First-principles data

Ta3In (P4/mmm, no. 123), +2.4% (100) biaxial strain, out-of-plane dimension fixed / DFT-PBEsol (remark: without LO-TO splitting) / highest Γ-point phonon frequency 172 1/cm
Rb2NaLiSe2 (P-4m2, no. 115) / DFT-r2SCAN / κl,avg (300 K) 0.974 W/m-K / lattice contribution to the thermal conductivity normal to the c axis at 300 K 1.029 W/m-K / lattice thermal conductivity parallel to c (300 K) 0.865 W/m-K / mean phonon thermal conductivity κph at 300 K, excluding phonon-isotope scattering 0.979 W/m-K